DFT results

At the RPBE//rev-vdW-DF2 level, the surface reaction CC(O)O_ads → CO2_ads + C_ads over Ir(100) (remark: not checked against measurements) shows an energy change of the surface reaction, each species adsorbed on its own of -0.15 eV.
At the r²SCAN+rVV10//rev-vdW-DF2 level, the reaction Si2Cl6* → 2 SiCl3* on Si-terminated Mo3Si(110) precovered with 3.0 CO per nm² (1.35 nm² cell) (remark: the same calculation in rev-vdW-DF2 missed its lab check on clean surfaces' barriers; DFT didn't follow the whole path; it binds differently on the clean surface; the clean surface's value is doubtful) shows a ΔEa,app (covered − clean), with gas-phase reference states of 0.41 eV.
According to r²SCAN + harmonic transition-state theory, a Si dangling bond (backed by two Si and one Ge, a centre of the Pb family) near the interface of SiO2 layer on Si0.5Ge0.5(001) strained to match silicon in-plane (0.9 Å into the Si0.5Ge0.5 from interface 1, total charge 0, reaction: Si• + H2O → Si-OH + H) (remark: one path at one site in one model; the bonds that change differ from those named; the released atom ends up bonded, not free; may include a change elsewhere in the stack; only H's modes are counted; no tunnelling; not checked against measurements) has a ratio of reverse rate constants for H and D, kr(H)/kr(D), at 125 °C of 2.4 and a ratio of reverse rate constants for H and D, kr(H)/kr(D), at 400 °C of 1.8.
At the hybrid DFT (HSE06) level, missing oxygen atom in amorphous In-W-Zn oxide with In, W and Zn in the atomic ratio 3:1:2 (mean over 3 sampled sites, local environment of O: 3 In + 1 Zn) (remark: a learned potential made the glass; not checked against measurements; the RPA puts such levels lower in energy; single trapped electrons weren't searched, and may be lower in hybrids; at some sites another trap is over 1 eV lower) shows a +2/0 thermodynamic charge-state transition level below the conduction band minimum, one site for both charges of 0.28 eV.
At the ωB97M-V//r²SCAN+rVV10 level, the ligand transfer F* + HBr → Br* + HF, which hands Br to a top Si atom (originally bonded to 3 O and 1 F) on amorphous SiO2 with 4.1 F per nm² (1.45 nm² cell) (remark: r2SCAN+rVV10 missed its lab check on barriers; one patch of a glass that a learned potential made; the surface is metastable, as it has a lower form) shows a reaction barrier with respect to the adsorbed reactant of 2.05 eV, an ETS − E_separated reactants of 1.70 eV, a reverse barrier from the adsorbed products of 1.25 eV and a max_(i<j) (Ej − Ei) along the reaction path, including desorption of 2.05 eV.
At the RPBE level, vanadium (V, which isn't a vacancy) on Co's site next to a vacancy of Co in hcp Co (P63/mmc) (in the lowest form on its migration path) (remark: a rival form or path lies close; this method missed its lab check) shows a relaxation volume of -1.9 Å3.
According to r²SCAN+rVV10, the band of the scissor of SiH2 bonded to Cl and Si (one mode per cell) at the reacting site after the step SiH2Cl2(g) → SiH2Cl* + Cl* (at the two atoms of one dimer (bare Si and bare Si)) on otherwise hydrogen-saturated 2×1 silicon (001) surface (in-plane cell area of 2.4 nm²) (remark: not checked against measurements; the product may have lower forms) has an infrared intensity per cell for polarization perpendicular to the surface of 9.8 km/mol.
According to r²SCAN+rVV10, a free-standing (211) film of 5 cation layers cut from antipolar orthorhombic (Pbca) ZrO2 (indexed on a 10.1 × 5.3 × 5.1 Å cell, at -3% biaxial strain, bare) (remark: not checked against measurements; the k-mesh can miss a band edge) has an average bulk-based EA of the two surfaces of 2.65 eV.
According to r²SCAN+rVV10, the reaction Si-O + HF → Si-F + H-O of one molecule with one Si-O bond in Y2Si2O7 glass (for one 1.57 Å Si–O bond chosen for a low-energy transition state, attacked Si bonded to 4 O, leaving O bonded to 1 Si and 2 Y at 125° and 140° to that bond) (remark: this method missed its lab check on reaction energies; a learned potential made the glass; other bonds change too; the search is unsure in glasses with a metal; the attacked bond doesn't fully break) has a G(products) − G(reactants) at 25 °C with each gas at 1 bar of 0.10 eV, a G(products) − G(reactants) at 400 °C with each gas at 1 bar of 0.72 eV and a G(products) − G(reactants) at 900 °C with each gas at 1 bar of 1.52 eV.
According to ωB97M-V//r²SCAN+rVV10, the etch step *Hf + *OH + HF(g) + NH3(g) → *Hf-F + H2O(g) + NH3(g) (HF turning OH into H2O, with NH3 as the proton's relay) on hydroxylated monoclinic HfO2 (001) slab, 7.6 bridging OH per nm² (surface area of 1.06 nm² per cell) (remark: not checked against measurements; a better way to the gas may need less; the product is barely a minimum) has an energy required to desorb both product molecules into the gas phase of 2.01 eV.
According to PBEsol ΔSCF on r²SCAN+rVV10 geometries, a surface Ga atom (bonded to 3 N, and to Cl of the adsorbate; 1.9 Å below the adsorbate-free surface's top heavy atom) beside reacted SiMe3Cl (split into C3H10OSi (with OH from the slab, with no bond to the surface) and Cl (on Ga)) on GaN(0001) with 75% OH and 25% H2O on the top-layer Ga sites (coverage = 0.95/nm2) (remark: its lab check passed, but had no case like this; the slab has an unscreened polarization field; the surface is metastable, as it has a lower form; the slab's own field lowers the top's lines by roughly 0.2 eV against the substrate's; other products may be lower) has a XPS chemical shift of Ga 2p3/2 from the substrate component of 0.10 eV.
At the DFT (r2SCAN) level, a H interstitial defect adjacent to a H interstitial defect in 3C-silicon carbide (3C polytype, charge 0, Cs symmetry, local vibrational mode: the highest of 5, mainly a stretch of C-H) shows a kinetic energy distribution (KED) fraction of the mode for the defect H nearest C of 0.95, a squared amplitude of the normalized mass-weighted eigenvector on a C atom 1.08 Å from the defect H of 0.05 and a tilt of the mode eigenvector away from a ⟨111⟩ direction at the defect H closest to C of 5 degrees.
According to DFT (LDA), Zn-substituted CaTiO3 perovskite (1 Zn replacing Ti, 1 O vacancy, 8-f.u. cell) (minimum-energy configuration among those sampled, fully optimized, P1 symmetry, a ≤ b ≤ c in pseudocubic notation) (remark: not checked against measurements; includes local shifts around the defects) has a mean polar displacement Δ_Ti along a of 0.007 Å, a polar displacement parallel to b averaged over titanium sites of 0.039 Å and a mean Ti polar displacement along the c axis of 0.002 Å.
At the DFT (r2SCAN) level, Ga on Al's site next to Y on Al's site in alpha-Al2O3 (R-3c) (charge -2) (remark: such values missed their lab check) shows an O 1s core-electron binding energy shift ΔCEBE referenced to defect-free bulk (initial-state model, mean of 3 atoms at a distance of 2.0 Å from the defect centre) of -2.43 eV, an O 1s core-electron binding energy shift ΔCEBE referenced to defect-free bulk (initial-state model, mean of 3 atoms at a distance of 2.7 Å from the defect centre) of -1.09 eV and an O 1s core-electron binding energy shift ΔCEBE referenced to defect-free bulk (initial-state model, mean of 3 atoms at a distance of 3.1 Å from the defect centre) of -1.34 eV.
At the LAK on r²SCAN geometries level, a Ga atom (neighbours O at 1.81, 1.88, 1.90 and 2.16 Å; nearest metal Zn at 2.98 Å; 2.13 Å from the defect) at an O vacancy with one H 3.5 Å away (charge 0; as H on metal; the missing O was bonded to 1 In, 1 Ga and 2 Zn; the metals nearest to the vacant site are Zn at 1.6 Å, Ga at 2.1 Å, Zn at 2.2 Å, Zn at 2.2 Å and Zn at 3.6 Å) in InGaZnO4 in the amorphous phase (remark: a learned potential made the glass; this form is never the stable one in HSE06) shows a s-channel spin population in the atom's projector augmented-wave sphere of 0.010 electrons, an atomic p spin population (PAW sphere) of 0.040 electrons and a l = 2 spin population in the atom's PAW augmentation sphere of 0.014 electrons.
At the DD-RSH-CAM + a hydrogenic model with r²SCAN's band mass level, a Mg-on-Bi substitution in tellurobismuthite (bismuth telluride) (remark: spin-orbit coupling matters here, and is left out; this method missed its lab check) shows a (0/-1) thermodynamic transition level above the valence band edge of 0.00 eV and a (0/-1) thermodynamic transition level below the conduction band edge of 0.70 eV.
According to r²SCAN on HSE06 geometries, a W-on-Ti substitution in rutile (titanium dioxide) (charge 0, spin 1, about Cs symmetry, nucleus: O with 2 Ti at 1.96 to 2.02 Å and 1 W at 1.98 Å, 3.47 Å from the atom with the most spin, mean of 2 alike) (remark: in a test radical the isotropic part was over 25% off the all-electron value) has an a_iso(¹⁷O) of -1.37 MHz and a ¹⁷O dipolar hyperfine coupling T (A∥ = a_iso + 2T) of -2.72 MHz.
At the LC-ωPBE-D3(BJ)/SMD//B3LYP-D4 level, the aqueous cleavage of the Si-Si bond of SiF3-Si(OH)3 (a cluster model of silicon) by HF (3 further explicit waters, etchant at 1 mol/L, associative path) (remark: this method missed its lab check) shows a largest free energy barrier at 25 °C measured from the reactants or any preceding on- or off-pathway minimum of 109.8 kJ/mol and a log₁₀(k_TST/s⁻¹) per bond (25 °C, [etchant] = 1 M) of -6.4.
At the DFT (r2SCAN) level, InP (F-43m) with N on 6.25% of the P sites (1.2×10²¹ cm⁻³) (periodic array of neutral dopants, at the undoped r2SCAN+rVV10 lattice) (remark: not checked against measurements) shows an average relative lattice constant change expected on relaxing the supercell of -0.970 %, a linear lattice dilation per unit dopant density of -7.91 Å3 and a theoretical Eg(strained) − Eg(unstrained) for the dopant-induced lattice strain alone of 0.170 eV.
According to hybrid DFT (HSE06), a Si dangling bond bonded to two O atoms and one Si atom near the interface between SiO2 and Si(110) (1.4 Å into the amorphous SiO2 from interface 1, total charge 0, reaction: Si-H + NH3 → Si-NH2 + H2) (remark: one path at one site in one model; an end point may not be fully relaxed; the path dips below its start; not checked against measurements) has an initial-state energy EIS referenced to the isolated neutral passivated dangling bond and NH3(g) of 1.08 eV.
According to DFT (r2SCAN), a Zn atom (neighbours O at 1.95, 1.96 and 1.98 Å; nearest metal Zn at 2.70 Å; 2.43 Å from the defect) at an O vacancy holding one H (charge 0; as H on metal; the missing O was bonded to 4 Zn; nearest metals Zn at 1.8 Å, Zn at 1.9 Å, Zn at 2.1 Å, Zn at 2.4 Å and Zn at 3.6 Å) in amorphous oxide of Ga and Zn in the atomic ratio 1:5 (remark: not checked against measurements; a learned potential made the glass; the isotropic part lacks core polarization; this form is never the stable one in HSE06) has an isotropic ⁶⁷Zn hyperfine coupling constant of 130 MHz, a smallest-magnitude ⁶⁷Zn A-tensor principal component of 119 MHz, a principal ⁶⁷Zn hyperfine coupling constant of intermediate magnitude of 124 MHz and a ⁶⁷Zn hyperfine tensor eigenvalue of greatest magnitude of 146 MHz.
According to hybrid DFT (HSE06), an As vacancy in the interfacial region of pseudomorphic In0.5Al0.5As on In0.5Ga0.5As(001) (d_int = 2.2 Å in In0.5Al0.5As (interface #1), 1NN shell: 2 Al, 2 In) (remark: one site in one model; one charge is only metastable; this method missed its lab check) has an Et − Ev (+3/+2), In0.5Ga0.5As of -0.03 eV, an energy from the +3/+2 defect transition level up to the In0.5Ga0.5As CBM of 0.55 eV, an Et − Ev (+3/+2), In0.5Al0.5As of 0.19 eV, an energy from the +3/+2 defect transition level up to the In0.5Al0.5As CBM of 1.15 eV, an Et − Ev (+3/+1), In0.5Ga0.5As of -0.32 eV and an energy from the +3/+1 defect transition level up to the In0.5Ga0.5As CBM of 0.83 eV.
At the r²SCAN ΔSCF level, a Zn atom (neighbours O at 1.85, 1.89, 2.07 and 2.13 Å; nearest metal Zn at 2.75 Å) in amorphous In-Ga-Zn oxide (In:Ga:Zn = 2:3:1) (defect-free, quenched sample 8) (remark: not checked against measurements; a learned potential made the glass) shows a XPS chemical shift ΔEb of the Zn 2p level relative to its mean in the defect-free film of 0.24 eV.
At the HSE06 on r²SCAN geometries level, an H atom (neighbours In at 1.83 Å (which has 5 O), In at 2.06 Å (4 O), Zn at 2.16 Å (4 O); nearest O at 2.34 and 2.51 Å) at interstitial H (charge -1; as H on metal; nearest metals In at 1.8 Å, In at 2.1 Å, Zn at 2.2 Å, Zn at 2.4 Å and Zn at 3.2 Å) in a-In–Ga–Zn–O with cation ratio In:Ga:Zn = 1:1:4 (remark: such values missed their lab check, which had only other elements; a learned potential made the glass; usually not the lowest form at this charge) shows a nuclear quadrupole coupling constant C_Q of ²H of 0.038 MHz and an electric-field-gradient (EFG) asymmetry η of 0.68.
At the DFT-PBEsol level, randomly distributed substitutional W on Ni sites in NiSi2 (nickel disilicide) (Fm-3m) (concentration 17% on the nickel sublattice, 5.8 per 100 sites overall) shows a minimum W–W nearest-neighbor distance of 3.21 Å, a shortest W–Ni distance of 3.12 Å, a shortest W–Si distance of 2.39 Å, a minimum Ni–Ni nearest-neighbor distance of 3.49 Å, a shortest Ni–Si distance of 2.16 Å and a minimum Si–Si nearest-neighbor distance of 2.31 Å.
At the HSE06 on r²SCAN geometries level, a Ga atom (bonded to 4 O and 1 H; to 5 O without the defect; 1.82 Å from the defect) at an O vacancy holding one H (charge +1; as H on metal; the missing O was bonded to 3 Ga and 1 Zn; nearest metals Ga at 1.8 Å, Ga at 2.0 Å, Ga at 2.4 Å, Zn at 2.6 Å and Ga at 3.6 Å) in amorphous In-Ga-Zn oxide (In:Ga:Zn = 1:4:1) (remark: such values missed their lab check; a learned potential made the glass) shows a quadrupole interaction constant C_Q of the ⁷¹Ga nucleus of 13.6 MHz.
According to HISS, a complex of one oxygen vacancy and 2 hydrogen atoms near the interface of amorphous Al2O3 with the β-Ga2O3(-201) substrate (3.3 Å inside β-phase Ga2O3 from interface #1) (remark: one site in one model; includes a wider rearrangement of the stack; its depth differs with its charge; not checked against measurements) has an energy released on binding 2 free H atoms at constant charge +2 of 6.02 eV and a binding energy (positive if bound) relative to 2 free H atoms (Fermi level at mid-gap of β-Ga2O3) of 6.02 eV.
At the DFT (r2SCAN) level, interstitial Br diffusion in wurtzite beryllium oxide (path: the lowest for long-range travel within one plane, charge +1) (remark: not checked against measurements) shows a diffusion barrier of 2.12 eV.
At the DFT (r2SCAN) level, the V_Ga-H complex near the interface of Al2O3 on GaN(0001) (interface 1 (Al2O3 on Ga-polar GaN(0001)), 3.4 Å into the GaN) (remark: one site in one model; not checked against measurements) shows an Eb (positive = bound) vs. H_i at 5.1 Å depth in GaN, EF = E_CBM of GaN of 3.39 eV.
At the HSE06 on r²SCAN geometries level, an In atom (bonded to 5 O; 2.87 Å from the defect) at interstitial H (charge +1; as a hydroxyl; nearest metals Zn at 2.4 Å, Zn at 2.6 Å, In at 2.7 Å, In at 2.9 Å and In at 2.9 Å) in amorphous oxide of In and Zn in the atomic ratio 2:1 (remark: such values missed their lab check, which had only other elements; a learned potential made the glass) shows a ¹¹⁵In NMR quadrupolar coupling parameter C_Q of -109 MHz.
According to HSE06-D3(BJ)//r²SCAN+rVV10, the reaction O-H* + WF6 → O-WF5* + HF (first ligand exchange) on La2O3 (0001) (hexagonal, hydroxylated, 10.0 OH/nm²) (A = 1.20 nm² per surface cell) (remark: r2SCAN+rVV10 missed its lab check on barriers; a higher saddle may lie on the way; other bonds change too) has an ETS − E(separated reactants) of -2.31 eV and a reverse barrier from the adsorbed products of 0.89 eV.
According to r²SCAN+rVV10, Zr(NEtMe)4 adsorbed on bare rutile SnO2(110) (coverage 0.58 per nm², intact) (remark: the gap nearly closes, so it's sensitive to the cell and method; at best metastable, as a reacted form is lower in r2SCAN+rVV10) has a nonlocal vdW term of the adsorption energy of -1.16 eV.